Relaxed structures from a DFT study of a free-standing 1.78 nm thick (10-10) film of Ta2N (P-3m1); 20 atomic layers, both faces Ta-terminated and cut 0.89 Å above the next Ta layer

They can include metastable forms, forms that only their symmetry keeps from distorting, and reference structures, such as a clean host or a free molecule. Many lattices were held, and may come from another functional.

A film (6 N and 14 Ta atoms), relaxed in PBEsol:
20
Lattice="3.0754 0 0 0 4.8955 0 0 0 31.9" pbc="T T F"
Ta 1.538 1.283 7.71
Ta 0 3.572 8.464
N 1.538 4.854 9.322
Ta 0 1.256 10.214
Ta 1.538 3.673 11.117
N 0 0.012 11.992
Ta 1.538 1.257 12.856
Ta 0 3.642 13.76
N 1.538 0.006 14.62
Ta 0 1.248 15.506
Ta 1.538 3.647 16.394
N 0 4.89 17.28
Ta 1.538 1.254 18.14
Ta 0 3.638 19.044
N 1.538 4.883 19.908
Ta 0 1.223 20.783
Ta 1.538 3.639 21.686
N 0 0.041 22.578
Ta 1.538 1.323 23.436
Ta 0 3.612 24.19

A film (6 N and 14 Ta atoms), relaxed in r2SCAN:
20
Lattice="3.0754 0 0 0 4.8955 0 0 0 31.9" pbc="T T F"
Ta 1.538 1.225 7.622
Ta 0 3.514 8.41
N 1.538 4.833 9.267
Ta 0 1.248 10.168
Ta 1.538 3.65 11.085
N 0 0.001 11.961
Ta 1.538 1.26 12.828
Ta 0 3.626 13.748
N 1.538 0.003 14.61
Ta 0 1.257 15.498
Ta 1.538 3.638 16.402
N 0 4.893 17.29
Ta 1.538 1.27 18.152
Ta 0 3.636 19.072
N 1.538 4.894 19.939
Ta 0 1.245 20.815
Ta 1.538 3.647 21.732
N 0 0.063 22.633
Ta 1.538 1.381 23.49
Ta 0 3.67 24.278
